DFT results

When Pb3CdSe2Te2 [R3m] is calculated with HSE06 hybrid DFT (remark: without LO-TO splitting), the highest zone-center phonon frequency is 145 cm-1.